Simulation summary

According to DFT-PBEsol, tetragonal LiGaSe$_{2}$ (P$\bar{4}$m2) has an E$_{f}$ of -0.86 eV/atom.
According to HISS+SOC, tetragonal Bi$_{2}$O$_{2}$Se (I4/mmm) (+2.25% shear strain between [001] and [100]) has a calculated bandgap energy of 1.17 eV.
According to vdW-DF2, orthorhombic TaAu$_{3}$ (Pmmn) (on the lattice of ZrAu3) has an average DOS within approximately ±0.2 eV of the Fermi level of 0.518 states/eV per atom.
According to DFT-PBEsol, MgZn4S3Se2 (R3m) has a cell volume per atom of 21.1 Å³ per atom.
At the r2SCAN+D3(BJ) level, trigonal TiMoS$_{2}$Se$_{2}$ (P3m1) (+3% uniaxial strain along [11-20]) shows a cell volume per atom of 20.1 Å³ per atom.
According to r2SCAN+D3(BJ), orthorhombic CTe$_{2}$ (Pbcn) (at 1 GPa) has a conduction-band effective mass of 0.54 m₀.
According to DFT-PBEsol, monoclinic Mg$_{2}$ZnHgSSe$_{3}$ (Pm) (at 2 GPa) has a cell volume per atom of 24.1 Å³ per atom.
At the DFT (LDA) level, cubic Mo$_{6}$NiGa (Pm$\bar{3}$) shows an E$_{f}$ of -0.09 eV/atom.
At the WC level, cubic MgCoIrSn (F$\bar{4}$3m) (-3% biaxial strain in the (110) plane) shows an average DOS within approximately ±0.2 eV of the Fermi level of 0.517 states/eV per atom, a mean Fermi velocity ⟨v$_{F}$⟩ of 3.340 10⁵ m/s, a spin polarization P close to the Fermi level of 16.23 % and a largest local spin magnetic moment μ$_{spin}$ of 0.166 μ_B.
At the PET-OMat-S (machine-learned potential) level, trigonal V$_{3}$NbAl$_{2}$N$_{2}$ (P3m1) (-3% biaxial strain in the (11-20) plane) shows a cell volume per atom of 12.1 Å³ per atom.
At the DFT-r2SCAN level, CrRh2Sn (Fm-3m) shows an average DOS within approximately ±0.2 eV of the Fermi level of 0.573 states/eV per atom, a mean Fermi velocity ⟨v$_{F}$⟩ of 2.570 10⁵ m/s, a spin polarization P close to the Fermi level of 80.49 % and a largest local spin magnetic moment μ$_{spin}$ of 3.390 μ_B.
At the DFT-PBEsol level, AgCu3 (C2/m) shows an average DOS within approximately ±0.2 eV of the Fermi level of 0.290 states/eV per atom and a mean Fermi velocity ⟨v$_{F}$⟩ of 10.23 10⁵ m/s.